Within HSE, vanadium on Mo's site beside O on Te's site in free-standing monolayer 2H-MoTe2 (remark: may be a broken-symmetry spin state; such sites, shapes and spins missed their lab check) is found to have a net spin moment (charge +1) of 2 μB, a net spin moment (charge -1) of 0.0 μB and a net spin moment (charge -2) of 1 μB.

Sn on Ga's site near the interface of amorphous Al2O3 on amorphous InGa3Zn2O8 (0.7 Å into the amorphous InGa3Zn2O8 from interface 1, at a site bonded to 4 O) was studied in HSE (remark: one site in one model), where its net spin moment (charge state 0) equals 1 μB, its length of the Sn atom's shortest bond, to O (charge state 0) equals 2.059 Å, its intrinsic atomic orbital (IAO) charge of the Sn atom (charge state 0) equals 1.36 e and its largest Hirshfeld spin of one atom, on Sn (charge state 0) equals 0.43 μB.

Within HSE, an N dangling bond (backed by two Si) near the interface of Si3N4 on GaN(1-100) (at a depth of 3.4 Å in amorphous Si3N4 from interface 2) (remark: one site in one model) is found to have a net spin moment (charge state -1) of 0.00 μB, a length of the N atom's shortest bond, to Si (charge state -1) of 1.671 Å and an intrinsic atomic orbital (IAO) charge of the N atom (charge state -1) of -1.19 e.

Within HSE, Ge on Si's site near the interface of SiO2 on Si0.75Ge0.25(001) strained to Si (1.2 Å into the amorphous SiO2 from interface 1, at a site bonded to 4 O) (remark: one site in one model) is found to have a net spin moment (charge state 0) of 0.00 μB, a length of the Ge atom's shortest bond, to O (charge state 0) of 1.721 Å and an intrinsic atomic orbital (IAO) charge of the Ge atom (charge state 0) of 1.70 e.